Computed values

We ran DFT (r2SCAN) on AgAu5Cu4 in P4/mmm and found that its average Bader charge of Cu is 0.37 e, its average Bader charge of Ag is 0.20 e and its average Bader charge of Au is -0.33 e.